Simulation summary

## amorphous SiO2 surface with 4.1 OH groups per nm², band of the O-H stretch of hydrogen-bonded OH bonded to Si (the 2nd highest in wavenumber of 3 such; one mode per cell) at the reacting site after the step O-H* + Hf(NEtMe)4 → O-Hf(NEtMe)3* + HNEtMe, in-plane cell area of 1.5 nm²
r2SCAN+rVV10 results
remark: such values missed their lab check in r2SCAN+rVV10; one small patch, and a learned potential made the glass; the product may have lower forms
harmonic wavenumber: 3337 cm-1
harmonic wavenumber with D in place of H: 2434 cm-1

## (2×1) reconstruction of clean Si(001), band of the bend of GeH bonded to three Si (2 modes per cell) at the reacting site after the step PH3(g) → PH2* + H* (at the two atoms of one dimer (bare Si and bare Ge)), in-plane cell area of 2.4 nm²
r2SCAN+rVV10 results
remark: the product may have lower forms
harmonic wavenumber (intensity-weighted mean): 571 cm-1
harmonic wavenumber with D in place of H: 406 cm-1